Simulation summary

At the r2SCAN+rVV10 level, an orthorhombic MoZrGe(100) slab (Pnma) (14.0 Å film) shows a surface energy of 3.06 J/m2.
At the rev-vdW-DF2 level, Li at the W position (Li<sub>W</sub>) in hexagonal Al<sub>5</sub>W (P6<sub>3</sub>22) (1 in 8) shows a density of states within about 0.4 eV of the Fermi level of 0.243 states/eV per atom.
According to optB88-vdW, Mo substituting for Zr (site 3 of 7) in Zr7TaC4N4 (Pm) (1 in 21) has a density of states within about 0.4 eV of the Fermi level of 0.318 states/eV per atom.
According to DFT (PBEsol), tetragonal CuIr<sub>2</sub>Nb (I4/mmm) has an elastic constant C33 of 380.1 GPa, an elastic constant C44 of 145.8 GPa and a Poisson's ratio (Hill average) of 0.322.